DFT results

WC run on Sn4Mg3CdO8, sheet (remark: doubtful: it includes the strain energy of another functional's geometry) finished: energy of mixing from SnCdO2 and SnMgO2 as such sheets = 4.139 meV/atom